Simulation summary

1. gaseous GaMe2(iBu), name: isobutyldimethylgallium: binary-encounter-Bethe (BEB) theory on G0W0 levels//ωB97X-D3(BJ) (remark: not checked against measurements) total ionisation cross section σ_ion for 70 eV electrons 21.9 Å², total ionisation cross section σ_ion for 100 eV electrons 21.2 Å², total ionisation cross section σ_ion for 200 eV electrons 16.8 Å², total ionisation cross section σ_ion for 500 eV electrons 10.0 Å², total ionisation cross section σ_ion for 1000 eV electrons 6.14 Å²
2. HfCp(NMe2)3 adsorbed on hydroxylated monoclinic ZrO2(-111), with 4.5 bridging OH per nm², intact molecule, surface coverage 0.75 nm^-2: RPBE-D3//r²SCAN+rVV10 (remark: not checked against measurements; partly dissociated, with a bond stretched by over 18%; at best metastable, as a reacted form is lower in r2SCAN+rVV10; a bond of the surface opens) E_ad (negative values indicate attraction to the surface) -1.47 eV
3. ZnMgSe2 (P-4m2), strontium atom occupying a zinc lattice site (Sr_Zn), atomically ordered alloy: r²SCAN+rVV10 with HSE06 band edges (remark: a charge may not be stable) highest stable charge state 1 e, lower limit of the stable charge states 0.00 e
4. sinoite (disilicon dinitride oxide), carbon-nitrogen pair (C_N–N_O), spin-1/2 center with charge +1 and roughly C1 symmetry: PBEsol on HSE06 geometries total carbon spin population 0.26 electrons, total nitrogen spin population 0.57 electrons, total oxygen spin population 0.02 electrons, total silicon spin population 0.14 electrons